DFT results

formula & space group & case & theory & remark & result \\
\hline
Ta in place of one Mo atom 2.5 Å below the Mo(111) surface & - & - & BEEF-vdW on rescaled rev-vdW-DF2 geometries & the same calculation in rev-vdW-DF2 missed its lab check on pure metals & substitution energy (Ta taken from solid Ta, Mo returned to solid Mo) -0.33 eV; segregation energy (from the like site 5.2 Å deep, negative if this site is favored) 0.05 eV \\
calcium difluoride (CaF$_{2}$) & Fm$\bar{3}$m & substitutional Y impurity at the Ca site, total spin moment of 1 μB in the 0 charge state and 0 μB in the -1 charge state, with a metastable structure in the 0 charge state & HSE06 & one charge is never the lowest (negative U); such barriers missed their lab check, and real ones can be far lower & classical capture barrier from the configuration-coordinate curves (electron capture at charge 0) 0.02 eV; Marcus capture barrier (electron capture at charge 0) 0.02 eV \\
K on Ti's site in amorphous Ti35Al15N50 & - & mean over sites & r²SCAN & not checked against measurements; a learned potential made the glass & substitution energy (against bulk K and bulk Ti) 3.52 eV \\
4H-carborundum & - & substitutional B impurity at the C site neighboring a substitutional P impurity at the Si site, 4H polytype, charge +1, spin 1/2, on the quasi-cubic site of C and the quasi-cubic site of Si, about C1 symmetry, nucleus: B with 1 P at 1.87 Å and 3 Si at 1.95 to 2.02 Å, part of the defect and with the most spin & HSE06 & in a test radical the isotropic part was over 25% off the all-electron value & isotropic ¹¹B hyperfine coupling a 11.0 MHz; axial ¹¹B hyperfine coupling b (A∥ = a + 2b) 22.1 MHz \\
scandium trialuminide (Al$_{3}$Sc) & Pm$\bar{3}$m & L12 structure, tension along [111] at a constant pressure of 4 GPa, other stresses relaxed, stress and strain taken relative to the hydrostatic state & r²SCAN & past the first instability in r2SCAN & transverse strain (perpendicular to the load and to [1-10], at 32.5% tensile strain) -2.1 % \\
(0001)-oriented wurtzite ZnO between short-circuited nitrogen-terminated TiN(111) electrodes & - & slab spanning 8 cation planes, NaCl-structure TiN constrained to the film's in-plane lattice, one domain & RPBE on r2SCAN+rVV10 geometries & not checked against measurements; an electrode reconstructed; an interface reacted; a band edge may be pinned at the Fermi level & out-of-plane electric field in the film (negative if it opposes the polarization) -1.7 MV/cm \\
β-gallium sesquioxide & - & H in an interstitial position neighboring a native O interstitial, spin-polarized, total moment 1 μB at charge state +2 and 0 μB at charge state +1 & HISS & the pair isn't bound at some charges; such values missed their lab check & emission width at 0 K (electron capture at charge +2) 0.66 eV \\
Si3Ge (P-4m2) with Bi on 0.521% of the Si sites (1.9×10²⁰ cm⁻³) & - & ordered alloy, periodic array of neutral dopants, site beside 2 Si and 2 Ge, at the undoped r2SCAN lattice, site symmetry mm2, no spin-orbit coupling & LAK on r2SCAN geometries & not checked against measurements; another form is close in energy, and other methods may prefer it & band velocity relative to the undoped band's (corrected for the array's band folding, at the Fermi surface) 0.92; spectral weight kept by the unfolded band (at the Fermi surface) 86 %; share of the band on Bi (at the Fermi surface) 3.8 %; share of the band on the replaced atom before doping (at the Fermi surface) 0.4 % \\
N-doped ZnTe (F-43m, 5.6×10²⁰ cm⁻³, 3.12% of Te sites substituted) & - & periodically arranged neutral impurities, cell dimensions from r2SCAN+rVV10 for the undoped crystal, no spin-orbit interaction & r²SCAN & the same calculation in HSE06 missed its lab check & rise of the absorption edge -0.180 eV; optical effective mass of the holes 0.549 m_e; unscreened plasma energy 1.18 eV \\
germanium (Ge) & Fd$\bar{3}$m & ordered alloy with Sn substituting for 1 of 16 Ge atoms, cell formula Ge$_{15}$Sn, SG F$\bar{4}$3m, charge 0, shear plane (111), shear direction [11$\bar{2}$], other σ$_{ij}$ = 0 & r²SCAN & - & distance between the Ge-Sn neighbours that the load stretches most (at 0% shear strain) 2.573 Å; distance between the Ge-Sn neighbours that the load stretches most (at 1.4% shear strain) 2.575 Å; distance between the Ge-Sn neighbours that the load stretches most (at 3.5% shear strain) 2.581 Å; distance between the Ge-Sn neighbours that the load stretches most (at 7% shear strain) 2.589 Å; distance between the Ge-Sn neighbours that the load stretches most (at 10.5% shear strain) 2.598 Å; distance between the Ge-Sn neighbours that the load stretches most (at 14% shear strain) 2.607 Å \\
diamond cubic elemental silicon & - & Te substitutional neighboring a Zn substitutional, charge +1, spin 1/2, about Cs symmetry, nucleus: Si with 4 Si at 2.35 to 2.36 Å, 3.78 Å from the atom with the most spin, mean of 2 alike & r2SCAN on HSE06 geometries & probably depends on the cell's size; the isotropic part lacks core polarization & isotropic ²⁹Si hyperfine coupling a -4.51 MHz; axial ²⁹Si hyperfine coupling b (A∥ = a + 2b) -2.12 MHz \\
P on Si's site with added H near the interface of SiO2 on Si(001) (model 3) & - & 3.4 Å into the Si from interface 1 & HISS & one site in one model; a metastable level in HSE06; the same calculation in HSE06 missed its lab check & transition level above valence band of Si (+2/+1) 0.78 eV; transition level above valence band of Si (+1/0) 0.12 eV \\
a-Si$_{2}$N$_{2}$O terminated by NH$_{2}$ (1.7 nm⁻²), OH (3.4 nm⁻²) and NH (3.4 nm⁻²) & - & surface N atom (bonded to 2 H and Si, and to C of the adsorbate; donating 2 H bonds to N; 0.7 Å below the adsorbate-free surface's top heavy atom) beside intact adsorbed butanal, at a coverage of 0.85/nm² & r2SCAN+rVV10 & one small patch, and a learned potential made the glass; the surface is metastable, as it has a lower form & bond length N-H 1.02 Å; bond length N-Si 2.09 Å; bond length N-C (to the adsorbate) 1.47 Å; shortest hydrogen-bond length from H to its acceptor (donated to N) 2.11 Å \\
beta-trisilicon tetranitride & P6$_{3}$/m & substitutional Al impurity at the Si site neighboring a substitutional Hf impurity at the Si site, charge 0, spin 1/2, about Cs symmetry, nucleus: Hf with 5 N at 1.97 to 2.78 Å, part of the defect, 2.02 Å from the atom with the most spin & HSE06 & the isotropic part lacks core polarization & principal ¹⁷⁷Hf hyperfine value (smallest in size) -15.8 MHz; principal ¹⁷⁷Hf hyperfine value (middle in size) -31.7 MHz; principal ¹⁷⁷Hf hyperfine value (largest in size) -31.9 MHz \\
AlN(10-10), with one OH on each top Al and one H on each top N & - & etch step *NH + HI(g) → I (held as an anion, near the surface but with no covalent bond to it) + *NH-H (HI splitting its H-I bond), 0.93 nm² cell & r2SCAN+rVV10 & other bonds change too; the surface is metastable, as it has a lower form & zero-point correction to the reaction energy (from the separated reactants to the product) 0.13 eV \\
an As dangling bond (backed by two Ga and one As) near the interface of Al2O3 on As-terminated GaAs(001) & - & 1.2 Å into the GaAs from interface 1, the upper As-terminated (001) face of GaAs against Al2O3, total charge 0, reaction: among the atoms of As• + HCl, a step that breaks Cl-H and forms As-H & HISS & one path at one site in one model; not checked against measurements & reaction energy (final less initial state) -1.96 eV \\